## amorphous-phase ZrO2, reaction Zr-O + H2O → Zr-OH + H-O of one molecule with one Zr-O bond, for one 2.02 Å Zr–O linkage taken as typical, its attacked Zr having 7 bonds to O and its outgoing O bridging 3 Zr at 107° and 145° to the linkage, computed at the transition state
r²SCAN+rVV10 results
remark: a learned potential made the glass; other bonds change too; the attacked bond doesn't fully break
Zr–O distance for the scissile bond (attacked to departing atom): 2.09 angstrom
distance of the molecule's oxygen atom from the attacked zirconium atom: 2.93 angstrom
distance of the transferred hydrogen atom from the molecule's oxygen atom: 2.11 angstrom
interatomic distance between the departing O and the migrating H: 0.98 angstrom

## amorphous Zr2Al2O7, reaction Zr-O + HF → Zr-F + H-O of one molecule with one Zr-O bond, at one 2.22 Å bond picked for a low product, with the attacked Zr bonded to 7 O, and the leaving O to 3 Zr at angles of 87° and 104° to the bond, in the product
r²SCAN+rVV10 results
remark: a learned potential made the glass; other bonds change too; the molecule splits at another bond first
Zr–O distance for the scissile bond (attacked to departing atom): 3.72 angstrom
distance of the molecule's fluorine atom from the attacked zirconium atom: 2.37 angstrom
distance of the transferred hydrogen atom from the molecule's fluorine atom: 2.90 angstrom
interatomic distance between the departing O and the migrating H: 0.99 angstrom